DFT results

Si(001) 2×1 surface without co-adsorbates, reaction SiH2* → SiH* + H* (decomposition of an adsorbed fragment; the group's H moves to a surface Si atom that is bonded to its site) bridging neighbouring atoms of two dimers in one row (Si and Si), surface supercell of 2.36 nm² / r²SCAN+rVV10 (remark: the reference surface relaxed to a lower form) / zero-point correction to the activation barrier -0.09 eV / zero-point vibrational contribution to the energy of reaction -0.01 eV
(101) surface of α-cristobalite SiO2 with a single-silanol density of 4.9 nm⁻², etch step (*O)2SiF2 + HBr(g) → (*O)SiBrF2 + *OH (HBr breaking the Si-O back bond; once the site has reacted with 1 HF), in-plane cell area of 1.63 nm² / r²SCAN+rVV10 / ZPE(TS) − ZPE(adsorbed reactant) 0.00 eV / change in zero-point energy from the separated reactants to the transition state 0.04 eV / change in zero-point energy upon adsorption, before reaction 0.05 eV / vibrational zero-point correction to the product energy with respect to the infinitely separated reactants 0.13 eV